r2SCAN+D4 predicts that scandium tantalum sulfide (ScTa2S6) [C2/m] has a shear modulus of 26 GPa and a Young's modulus of 64 GPa. r2SCAN+rVV10 predicts that sodium tetrafluoroantimonate [P2_1/c] has a shear modulus of 10 GPa and a Young's modulus of 26 GPa. r2SCAN+rVV10 predicts that ZrTi2Ga5 intermetallic [I4/mmm] has a shear modulus of 81 GPa and a Young's modulus of 198 GPa. r²SCAN predicts that SrCu3Al5 intermetallic [Cmcm] has a shear modulus of 48 GPa and a Young's modulus of 121 GPa. r2SCAN+rVV10 predicts that Li3CuO3 [P42/mnm] has a shear modulus of 37 GPa and a Young's modulus of 98 GPa. r²SCAN predicts that Zr2HgIn3 [Cmmm] has a shear modulus of 49 GPa and a Young's modulus of 125 GPa. r²SCAN predicts that Sc5Sb4Se [R-3m] has a shear modulus of 44 GPa and a Young's modulus of 109 GPa. r²SCAN predicts that strontium lanthanum niobium oxide (Sr3LaNb3O12) [R3] has a shear modulus of 63 GPa and a Young's modulus of 162 GPa.